{"formula": "rubidium silver fluoride RbAgF2", "sg": "R-3m, #166", "xc": "r2SCAN", "static k value": 3.8}
{"formula": "ordered MgS0.5Se0.25Te0.25", "sg": "Amm2, #38", "xc": "SevenNet-0+D3(BJ) (machine-learned potential)", "V/N [Å³/atom]": 25.5}
{"formula": "magnesium lanthanum oxide MgLa3O", "sg": "Pm-3m, #221", "xc": "SG4", "G_VRH [GPa]": 34.82, "isotropic Young's modulus in the Voigt–Reuss–Hill (VRH) scheme [GPa]": 87.61, "second-order elastic constant C11 [GPa]": 109.5, "second-order elastic constant C12 [GPa]": 35.74, "second-order elastic constant C44 [GPa]": 33.52, "ν_VRH": 0.258}
{"formula": "Hf3SiO8", "sg": "P-43m", "xc": "PBEsol", "incompressibility [GPa]": 254}
{"formula": "potassium tantalum arsenide KTaAs2", "sg": "I-42d, #122", "xc": "DD-r2SCANH", "calculated minimum direct energy gap [eV]": 1.192}
{"formula": "intermetallic ScAuZnAl", "sg": "F-43m, #216", "xc": "SCAN", "DOS within ~0.2 eV of EF [states/eV per atom]": 0.266, "mean magnitude of the group velocity on the Fermi surface [10⁵ m/s]": 8.917}
{"formula": "TaTe2H", "sg": "R3m, #160", "xc": "rVV10", "remark": "doubtful", "hole effective mass (harmonic mean over directions) [m0]": 0.902}
{"formula": "SrNi2In3", "sg": "P6/mmm", "xc": "PBEsol", "second-order elastic constant C33 [GPa]": 122.0, "second-order elastic constant C44 [GPa]": 53.02, "directionally averaged bare plasma frequency [eV]": 5.216, "intraband plasma frequency ωp (E ∥ ab) [eV]": 4.749, "Drude ħω_p (c-axis component) [eV]": 6.041, "mean ρ0 × λ over crystal directions [10⁻¹⁶ Ω m²]": 11.04}